With r2SCAN meta-GGA, we obtain for N on C's site next to interstitial O in 4H-SiC [P63mc] (4H polytype, charge -1, Cs symmetry, local vibrational mode: the 2nd highest of 2 found about its light atoms, mostly of atoms other than the defect's O and N, in a phonon gap) (remark: its lab check passed, but had no case like this; further local modes may be missing) a harmonic wavenumber shift Δν on substituting ¹⁸O for ¹⁶O at the defect's oxygen site of -0.8 cm-1 and a harmonic wavenumber shift Δν for ¹⁵N-for-¹⁴N substitution at the defect's nitrogen atom of -1.5 cm-1.

With r2SCAN meta-GGA, we obtain for an interstitial H atom next to Fe at the Ga position in wurtzite GaN (charge 0, Cs symmetry, local vibrational mode: the 2nd highest of 4, a bend or wag of H across its bond to N) a harmonic wavenumber shift Δν for ¹⁵N-for-¹⁴N substitution at one nitrogen atom 1.03 Å from the defect's hydrogen of -3.1 cm-1.

Calculations on B at the Hf position in m-HfO2 (charge -1, C1 symmetry, local vibrational mode: the highest of 3) with r2SCAN meta-GGA (remark: its lab check passed, but had no case like this) yield a ¹¹B→¹⁰B isotope shift of the harmonic frequency for the defect's B atom of 46.6 cm-1 and a harmonic wavenumber shift Δν for ¹⁸O-for-¹⁶O substitution at one oxygen atom 1.36 Å from the defect's boron of -12.0 cm-1.

With r2SCAN meta-GGA, we obtain for B on Si's site next to interstitial Na in diamond cubic Si [Fd-3m] (charge 0, C3v symmetry, local vibrational mode: the highest of 2) a ¹¹B→¹⁰B isotope shift of the harmonic frequency for the defect's B atom of 28.6 cm-1 and a ²⁸Si→³⁰Si isotope shift of the harmonic frequency for one Si atom 2.07 Å from the defect's B of -2.2 cm-1.

With r2SCAN meta-GGA, we obtain for P at the Si position next to B at the Si position in beta-Si3N4 (charge 0, C1 symmetry, local vibrational mode: the 5th highest of 6, in a phonon gap) (remark: its lab check passed, but had no case like this; may lie within the host's longitudinal optical band) a ¹¹B→¹⁰B isotope shift of the harmonic frequency for the defect's B atom of 9.8 cm-1.

With r2SCAN meta-GGA, we obtain for C on Si's site next to Hf on Si's site in alpha-quartz SiO2 [P3221] (charge 0, C1 symmetry, local vibrational mode: the 3rd highest of 5, in a phonon gap) (remark: its lab check passed, but had no case like this; the structure may be metastable in r2SCAN) a harmonic vibrational frequency shift on substituting ¹³C for the defect's ¹²C of -14.5 cm-1.